1. LuIn3GaN5 (space group R3m): r2SCAN CBM effective mass 0.10 mₑ